With DD-r2SCAN, we obtain for a missing O atom paired with P at the Si position in α-quartz silicon dioxide [P3221] (μ_tot(q = +1) = 0 μB, μ_tot(q = 0) = 1 μB, q = 0 in a metastable atomic configuration) an offset ΔQ of the potential energy curve minima for charge states +1 and 0 of 6.69 amu^½ Å and a largest atom displacement on changing charge state, +1/0 of 0.66 angstrom.
With r2SCAN with half a core hole, we obtain for an O atom (of a hydroxyl; neighbours In at 2.28 Å (which has 6 O), In at 2.30 Å (6 O), In at 2.31 Å (6 O); H at 0.977 Å; 0.98 Å from the defect) at interstitial H (charge +1; as a hydroxyl; nearest metals In at 2.6 Å, Zn at 2.7 Å, In at 2.7 Å, Ga at 2.7 Å and In at 2.8 Å) in amorphous In-Ga-Zn oxide (In:Ga:Zn = 3:1:1) (1 eV broadening, energy scale calibrated to ZnO's measured peak) (remark: such values missed their lab check; a learned potential made the glass) an O K-edge absorption onset at a cross section of 0.25 Mb of 533.44 eV, an absorption-weighted mean photon energy ⟨E⟩ at the O K edge from 528 to 548 eV of 539.69 eV, a photon energy of the 1st of 2 absorption maxima at the oxygen K edge of 535.9 eV and an O K-edge absorption peak energy (2nd of 2 peaks) of 539.1 eV.